First-principles data

| crystal | symmetry | case | method | volume per atom [Å^3/atom] |
|---|---|---|---|---|
| monoclinic CuTaTe2 | P2_1/m, no. 11 | - | PBEsol | 21.5 |
| orthorhombic Cu4Pd8Sc3Y | Immm, no. 71 | ε_[001] = -1.5%, uniaxial | PET-OMat-S (machine-learned potential) | 15.9 |